{"compound": "non-crystalline In-Ga-Zn oxide with In, Ga and Zn in a 3:1:1 molar ratio", "method": "r²SCAN", "remark": "a learned potential made the glass", "high-frequency dielectric constant": 4.26, "density [g/cm³]": 6.27}
{"compound": "amorphous Al2O3 film surface with an areal OH density of 7.2/nm²", "system": "reaction O-H* + WCl5 → O-WCl4* + HCl at a full inhibitor layer of (dimethylamino)trimethylsilane (bound by SiMe3(NMe2) + H* → SiC3H9* + C2H7N; 2.7 per nm²), less one molecule per cell,, 1.11 nm² supercell, gas pressure 10 Pa", "method": "transition-state theory on rev-vdW-DF2//r²SCAN+rVV10", "remark": "not checked against measurements; an unconfirmed saddle; one patch of a glass that a learned potential made; the slab has a lower form; with estimated vibrations", "log10(r_net / s⁻¹) per site at 250 °C, competing reactions neglected": 4.1, "log10(r_net / s⁻¹) per site at 400 °C, competing reactions neglected": 4.0, "log10(r_net / s⁻¹) per site at 550 °C, competing reactions neglected": 4.0}
{"compound": "Si(001)-(2×1) surface covered with adsorbed chlorine", "system": "band of the Ge-Si stretch of Si bonded to three Cl and Ge (mixed with the skeletal bend at Si bonded to three Cl and Ge; symmetric Si-Cl stretch of Cl bonded to Si; one mode per cell) at the reacting site after the step SiCl2(g) + Cl* → SiCl3* (at a surface Ge atom next to Ge), cell covering 2.4 square nanometres", "method": "r²SCAN+rVV10", "remark": "the product may have lower forms", "vibrational frequency in the harmonic approximation [cm⁻¹]": 326}
{"compound": "amorphous SiO2 film surface with an areal OH density of 4.1/nm²", "system": "reaction O-[C4H12NSi]* + Hf(NEtMe)4 → O-Hf(NEtMe)3* + [C4H12NSi]NEtMe (Hf(NEtMe)4 = tetrakis(ethylmethylamido)hafnium) at a full inhibitor layer of bis(dimethylamino)dimethylsilane (bound by SiMe2(NMe2)2 + H* → SiC4H12N* + C2H7N; 2.1 per nm²), less one molecule per cell,, cell footprint 1.45 nm²", "method": "optB88-vdW//r²SCAN+rVV10", "remark": "not checked against measurements; one patch of a glass that a learned potential made; the reference layer relaxed to a lower form; the slab has a lower form", "ΔE‡ relative to the separated reactants [eV]": 0.73, "activation energy from the adsorbed state [eV]": 2.02, "E(adsorbed products) − E(separated reactants) [eV]": -0.98, "reaction energy to the fully separated products, referenced to the separated reactants [eV]": -0.10}
{"compound": "aqueous conversion of [NbO(HPO4)(OH)2(H2O)]⁻ (distorted octahedral, singlet, ligand bound by 2 phosphoryl O, protonated at phosphoryl O) to [NbO(H2PO4)(OH)3(H2O)]⁻ (octahedral, singlet, ligand bound by 1 phosphoryl O, protonated at phosphoryl O ×2)", "system": "balanced by liquid water; ligand, in any protonation state: phosphate", "method": "ωB97M-V/SMD//B3LYP-D4 with no outer waters", "remark": "not checked against measurements", "ΔG° at 25 °C [kJ mol⁻¹]": 19.5}
{"compound": "amorphous In-Ga-Zn oxide (In:Ga:Zn = 5:1:6)", "system": "O atom (bonded to 1 In and 3 Zn; 2.62 Å from the defect) at an O vacancy holding two H (charge 0; as two H on metals; the missing O was bonded to 2 In and 1 Ga; nearest metals Ga at 1.8 Å, In at 2.1 Å, Zn at 3.0 Å, In at 3.2 Å and Zn at 3.4 Å)", "method": "r²SCAN", "remark": "not checked against measurements; a learned potential made the glass; includes a lasting rearrangement of the glass; with the core hole its sign may differ", "ΔEB(O 1s, initial state) with respect to the pristine-film O average [eV]": -0.15, "initial-state O 1s core-level binding energy shift relative to the same atom in the defect-free structure [eV]": -0.40}
{"compound": "zinc blende ZnO with Be on 8.33% of the cation sites", "system": "stress-free, one quasi-random Zn44Be4O48 cell", "method": "r²SCAN+rVV10", "V per cation [Å3]": 22.37}
{"compound": "β-Ga2O3", "space_group": "C2/m, monoclinic", "system": "Pt at the Ga position (Pt_Ga), ground-state configuration in each charge state", "method": "HSE", "remark": "the supercell may bias an open shell's anisotropy; not checked against measurements", "lowest principal value of the force dipole tensor at defect charge q = 0 (positive when it dilates the crystal) [eV]": 4.4, "median of the three elastic dipole tensor eigenvalues for the defect with charge 0 (positive when the crystal tends to expand) [eV]": 5.3, "largest eigenvalue of the defect force-dipole tensor at charge 0 (positive when the defect expands the lattice) [eV]": 11.6}
{"compound": "polar orthorhombic (Pca21) ZrO2 with Mg on 6.25% of the cation sites and compensating vacancies on 3.12% of the O sites", "system": "0 GPa, Zr30Mg2O62 quasirandom supercell, single configuration", "method": "r²SCAN", "remark": "linear only in small fields", "⟨ε^S⟩, static relative permittivity": 27.9, "low-frequency dielectric constant along [100], the long axis, at constant strain": 20.9, "low-frequency dielectric constant along [010], clamped cell": 27.1, "κ along the polar axis c (static, fixed strain)": 35.6}
{"compound": "a-Si3N4 with 4.3 NH2/nm² and 4.3 NH/nm²", "system": "bis(ethylcyclopentadienyl)ruthenium adsorbed on a full inhibitor layer of HCOOH (bound by HCOOH + NH2* → CHO2* + NH3; 4.3 per nm²), less one molecule per cell,, 1.16 nm² supercell, gas pressure 10 Pa", "method": "transition-state theory on ωB97M-V//r²SCAN+rVV10", "remark": "not checked against measurements; crowded by its periodic images; one patch of a glass that a learned potential made; the slab has a lower form; with estimated vibrations", "lg θeq for molecular adsorption at 250 °C, with no reactions considered": -4.1}
{"compound": "interstitial H in amorphous InGaZnO4", "system": "charge +1, as a hydroxyl whose O is bonded to Ga at 1.96 Å, Zn at 2.12 Å, In at 2.40 Å, with the next O 1.8 Å from H", "method": "r²SCAN", "remark": "a learned potential made the glass; this method's wavenumbers just missed their lab check", "harmonic vibrational frequency of the O-H stretch [cm⁻¹]": 3152, "O-H bond length [Å]": 0.996, "Bader charge of the hydrogen atom [e]": 0.62}
{"compound": "antipolar orthorhombic (Pbca) HfO2 with Sc on 6.25% of the cation sites and compensating vacancies on 1.56% of the O sites", "system": "stress-free, one quasi-random Hf30Sc2O63 cell", "method": "GGA-PBEsol", "remark": "not checked against measurements", "smallest pseudocubic lattice constant [Å]": 4.992, "intermediate pseudocubic lattice parameter [Å]": 5.057, "largest of the three pseudocubic cell lengths [Å]": 5.212}